Simulation summary

Fe3NiSi (space group #160) was studied in r2SCAN meta-GGA, where its E_f equals -0.20 eV/atom. alpha-GaAsO4 (space group P3121) was studied in HSE06 hybrid DFT, where its calculated Eg (direct) equals 5.54 eV, its calculated band-gap energy (incl. SOC) equals 5.44 eV, its density ρ equals 4.03 g/cm3 and its E_hull (compound itself excluded from the hull) equals -87 meV per atom. As measured, it has a density of 4.2 g/cm³ (hexagonal, calculated from X-ray cell).